Simulation summary

1. Cs2TaNiS4 (C2/c, #15), neutral Ta vacancy defect: r2SCAN+rVV10 vacancy-induced change in total magnetic moment -1 μ_B
2. K16Na16ZrO3(TeO3)15 (P3, #143): r2SCAN total magnetic moment per atom 0.00 μB per atom